[RPBE] isolated Ge atom on Ru(0001) precovered with 1 ML of fcc-site H (remark: the same calculation in r2SCAN+rVV10 missed its lab check on barriers): E_a for hopping along the fast-diffusion direction = 0.917 eV
[RPBE] individual Ag adatom on Co(0001) at +1.5% (tensile) in-plane biaxial strain (remark: not checked against measurements): E_a for hopping along the fast-diffusion direction = 0.038 eV
[rev-vdW-DF2] isolated V adatom on F-covered Si(111) (F bound 1:1 to the top-layer Si atoms) (remark: the same calculation in r2SCAN+rVV10 missed its lab check on barriers; an idealized termination): E_a for hopping along the fast-diffusion direction = 0.110 eV
[RPBE] Sb_1 on Cu(110) (remark: the same calculation in r2SCAN+rVV10 missed its lab check on barriers): E_a for hopping along the fast-diffusion direction = 0.317 eV, E_d (hopping, second easiest direction) = 1.298 eV, exchange-mechanism migration barrier of the adatom at the surface = 0.469 eV
[RPBE] Ni_1 on Os(0001) (remark: the same calculation in r2SCAN+rVV10 missed its lab check on barriers): E_a for hopping along the fast-diffusion direction = 0.308 eV
[DFT-PBEsol] single Ru adatom on Ge-substituted Ta(110) (Ge in 1/4 of the top layer) (remark: not checked against measurements; probably depends on the cell's size; the clean slab's structure differs between functionals; the added element's arrangement is assumed): E_a for hopping along the fast-diffusion direction = 1.225 eV
[r2SCAN+rVV10] single Cu adatom on one layer of pseudomorphic Ru on W(110) (remark: not checked against measurements; the search for paths was incomplete; a lower route may have been missed; the slab's magnetism may be an artefact; the clean slab's structure differs between functionals; the added element's arrangement is assumed): E_a for hopping along the fast-diffusion direction = 0.708 eV, exchange-mechanism migration barrier of the adatom at the surface = 0.986 eV
[DFT-PBEsol] Si_1 on Ir(100) (remark: the same calculation in r2SCAN+rVV10 missed its lab check on barriers): E_a for hopping along the fast-diffusion direction = 1.318 eV, exchange-mechanism migration barrier of the adatom at the surface = 1.353 eV